DFT (r2SCAN) predicts that Ba₄AsI₅ (Immm) has an energy of formation of -2.0 eV/atom.

DFT (PBEsol) gives NbWIr6 (P-6m2) an energy of formation of -0.5 eV/atom.

DFT (PBEsol) predicts that MoHf₃C₃N (Amm2) has an energy of formation of -1.0 eV/atom.

DFT (PBEsol) gives Ir₂Ru₄Nb₃Hf₃ (P4/mmm) an energy of formation of -0.5 eV/atom.